Simulation summary

- β-Si3N4(10-10) (bare, then 2 N exchanged for 3 O, 3.0/nm²), recoil ejection of SiO3 from the surface, outward-normal kick to the whole SiO3 group incl. shared ligands, 1 Si-N and 3 O-Si bonds to the surface, Si 1.04 Å below the highest atom, 1.32 nm² cell, 0 K, one trajectory, 27.13 eV recoil: r2SCAN molecular dynamics vertical displacement of SiO3 at 6.58 fs 0.530 angstrom, vertical displacement of SiO3 at 13.52 fs 1.03 angstrom, vertical displacement of SiO3 at 22.25 fs 1.56 angstrom, vertical displacement of SiO3 at 31.61 fs 2.05 angstrom, vertical displacement of SiO3 at 42.15 fs 2.55 angstrom, vertical displacement of SiO3 at 52.75 fs 3.02 angstrom